Simulation summary

With r²SCAN, we obtain for Ni2SnSb (space group P-6m2) (+1.2% isotropic strain within the (0001) plane) a phonon-limited resistivity at 300 K of 7.5 μΩ cm.
With PBEsol, we obtain for CaN2 (space group I4/mmm) (on the lattice of SrN2) a phonon-limited resistivity at 300 K of 52.6 μΩ cm.
Calculations on ordered Hf0.5Zr0.5GeAs (space group P4mm) with PBEsol yield a phonon-limited resistivity at 300 K of 18.4 μΩ cm.
Calculations on Mg6In2C (space group P4/mmm) with PBEsol yield a phonon-limited resistivity at 300 K of 13.0 μΩ cm.
With PBEsol, we obtain for La2CuZnSi2 (space group P-6m2) a phonon-limited resistivity at 300 K of 150.7 μΩ cm.
With r²SCAN, we obtain for YAgAl (space group P-62m) (on the lattice of YCuAl) a phonon-limited resistivity at 300 K of 24.1 μΩ cm.
With r²SCAN, we obtain for CaLiAuAl (space group Cmc21) (with the lattice vectors of CaMgAuAl) a phonon-limited resistivity at 300 K of 25.8 μΩ cm.
With PBEsol, we obtain for TaNbWMo3 (space group Pm) (on the lattice of TaNbWRu3) a phonon-limited resistivity at 300 K of 4.5 μΩ cm.